We ran PBEsol+DMFT on NiCr2S4 in Fd-3m, No. 227 and found that its largest lasting moment of a d shell in the paramagnet is 2.714 μB and its largest instantaneous moment of a d shell is 3.062 μB.
When a neutral Se monovacancy in Cu3FeSe4 in P-43m, No. 215 (supercell of 32 atoms) is calculated with PBEsol+DMFT, the largest lasting moment of a d shell in the paramagnet is 2.769 μB and the largest instantaneous moment of a d shell is 2.922 μB.
We ran PBEsol+DMFT on the (11-20) surface of SrRh2O6 in P-31m (7.8 Å film) and found that its largest lasting moment of a d shell in the paramagnet is 0.375 μB, its largest instantaneous moment of a d shell is 1.456 μB and its mass enhancement of the quasiparticles is 1.226.
When Ni17Si in P-6m2, No. 187 (two widely spaced dopants) is calculated with PBEsol+DMFT, the largest lasting moment of a d shell in the paramagnet is 0.322 μB and the largest instantaneous moment of a d shell is 1.043 μB.
When HfTi2PtAu2Al3 in Amm2 is calculated with PBEsol+DMFT, the largest lasting moment of a d shell in the paramagnet is 0.149 μB, the largest instantaneous moment of a d shell is 1.626 μB and the mass enhancement of the quasiparticles is 1.144.
When LTO La2NiO4 is calculated with PBEsol+DMFT, the largest lasting moment of a d shell in the paramagnet is 1.837 μB and the largest instantaneous moment of a d shell is 1.888 μB.
We ran PBEsol+DMFT on NbMnFeAl in F-43m, No. 216 and found that its largest lasting moment of a d shell in the paramagnet is 0.818 μB and its largest instantaneous moment of a d shell is 2.006 μB.
We ran PBEsol+DMFT on Hg substituting for Al in Heusler TiCo2Al in Fm-3m (1 in 8) and found that its largest lasting moment of a d shell in the paramagnet is 0.358 μB and its largest instantaneous moment of a d shell is 1.592 μB.
We ran PBEsol+DMFT on a Sn dopant on a Fe site in LiFeW2O8 in C2/c, No. 15 (1 of 4 replaced) (remark: not the ground state) and found that its largest lasting moment of a d shell in the paramagnet is 4.717 μB and its largest instantaneous moment of a d shell is 4.746 μB.
When TaFeGe in P63mc, No. 186 is calculated with PBEsol+DMFT, the largest lasting moment of a d shell in the paramagnet is 0.744 μB, the largest instantaneous moment of a d shell is 1.847 μB and the mass enhancement of the quasiparticles is 1.690.
When ScPdGa in P-62m, No. 189 is calculated with PBEsol+DMFT, the largest lasting moment of a d shell in the paramagnet is 0.011 μB, the largest instantaneous moment of a d shell is 0.770 μB and the mass enhancement of the quasiparticles is 1.002.
We ran PBEsol+DMFT on the (010) surface of HfVO4 in P2/c, No. 13 (slab thickness = 5.1 Å) and found that its largest lasting moment of a d shell in the paramagnet is 0.976 μB and its largest instantaneous moment of a d shell is 1.553 μB.
When a Cr dopant on a Pt site in L10 CoPt (dopant: Cr, 25%) is calculated with PBEsol+DMFT, the largest lasting moment of a d shell in the paramagnet is 3.715 μB and the largest instantaneous moment of a d shell is 3.927 μB.
When a Ti dopant on a vanadium site in VMo2CrN4 in P3m1, No. 156 (1 of 4 replaced) is calculated with PBEsol+DMFT, the largest lasting moment of a d shell in the paramagnet is 0.743 μB and the largest instantaneous moment of a d shell is 2.026 μB.
When a Ge dopant on a Sb site in La3Co3Sb in P63/m, No. 176 (1 of 4 replaced) is calculated with PBEsol+DMFT, the largest lasting moment of a d shell in the paramagnet is 0.695 μB and the largest instantaneous moment of a d shell is 1.567 μB.
We ran PBEsol+DMFT on In substituting for Mo (next to 3 S and 3 Se) in Mo2V2S5Se3 in P1 (1 in 4) and found that its largest lasting moment of a d shell in the paramagnet is 0.614 μB and its largest instantaneous moment of a d shell is 1.881 μB.
We ran PBEsol+DMFT on a neutral H interstitial in Mo3VS6Se2 in P-6m2 (36-atom cell) and found that its largest lasting moment of a d shell in the paramagnet is 0.333 μB and its largest instantaneous moment of a d shell is 1.798 μB.
We ran PBEsol+DMFT on TiTaPt2AlCu3 in Pmm2, No. 25 and found that its largest lasting moment of a d shell in the paramagnet is 0.213 μB, its largest instantaneous moment of a d shell is 1.607 μB and its mass enhancement of the quasiparticles is 1.078.
When the (10-10) surface of IrNi2Sb6 in P-31m, No. 162 (slab thickness = 11.5 Å) is calculated with PBEsol+DMFT, the largest lasting moment of a d shell in the paramagnet is 0.114 μB, the largest instantaneous moment of a d shell is 0.969 μB and the mass enhancement of the quasiparticles is 1.112.
When LaMnF5 in C2/c is calculated with PBEsol+DMFT (remark: not the ground state), the largest lasting moment of a d shell in the paramagnet is 4.916 μB and the largest instantaneous moment of a d shell is 4.925 μB.
We ran PBEsol+DMFT on a (001)-oriented film of Mn3P (thickness ~9 Å, V replacing the outermost Mn atoms) and found that its largest lasting moment of a d shell in the paramagnet is 2.238 μB and its largest instantaneous moment of a d shell is 2.785 μB.
We ran PBEsol+DMFT on Se substituting for O (4-fold site) in La2Ni2O5 in C2/c (1 in 20) and found that its largest lasting moment of a d shell in the paramagnet is 1.796 μB and its largest instantaneous moment of a d shell is 1.868 μB.
When a Mg dopant on a Ca site in CaRuO4 in I41/amd, No. 141 (1 of 6 replaced) is calculated with PBEsol+DMFT, the largest lasting moment of a d shell in the paramagnet is 1.282 μB and the largest instantaneous moment of a d shell is 1.958 μB.
When the (110) surface of MnCu3Al4 in P4/mmm, No. 123 (slab thickness = 4.1 Å) is calculated with PBEsol+DMFT, the largest lasting moment of a d shell in the paramagnet is 3.651 μB and the largest instantaneous moment of a d shell is 3.763 μB.